* Ga2Ta3 (space group P4/mbm): PET-OMat-S (machine-learned potential) E_f -0.26 eV atom⁻¹
* Ge2N2O (space group #36), (100) in-plane biaxial strain of -1.2%: PBEsol average electron effective mass 0.32 m_0
* PtNiGe2 (space group #26): LDA E_f -0.45 eV atom⁻¹
* HgV2P4O14 (space group #2), (010) in-plane biaxial strain of -3%: PBE maximum spin magnetic moment on a single atom 1.428 Bohr magnetons
* PdCd2Al (space group #6): r2SCAN density of states within about 0.2 eV of the Fermi energy 0.338 states/eV per atom
* BPTe4 (space group I222): PBE+D3(BJ) density of states within about 0.2 eV of the Fermi energy 0.290 states/eV per atom
* SiGe (space group R-3m): rev-vdW-DF2 volume 22.0 Å^3/atom
* GaAlNP (space group Pmm2): r2SCAN+D3(BJ) (remark: doubtful) density of states within about 0.2 eV of the Fermi energy 0.015 states/eV per atom
* TiNiSi2 (space group #123): PBE density of states within about 0.2 eV of the Fermi energy 0.478 states/eV per atom, mean Fermi velocity ⟨vF⟩ 4.166 10⁵ m/s, Voigt–Reuss–Hill shear modulus 44.34 GPa, E_Hill 121.5 GPa, stiffness matrix element C11 193.1 GPa, stiffness matrix element C12 161.9 GPa
* KCsClI (space group P4/mmm), at 1 GPa: PBEsol average electron effective mass 0.39 m_0
* MgZn3O4 (space group I-42m), +3% biaxial strain in the (001) plane: rigid-ion Morse (force field) energy relative to the unstrained structure 3.922 meV per atom, mean in-plane stress (negative in compression) 1.608 GPa
* ScYAl2O6 (space group #164): PBEsol Debye characteristic temperature from elastic data 700.9 K